compound; symmetry; case; method; remark; harmonic mean of the directional hole effective masses [m0]
Sn4S2TeSe; Pm, no. 6; under biaxial strain of -2.4% in the (001) plane; rVV10; doubtful: the gap is so narrow that the bands may be inverted; 0.440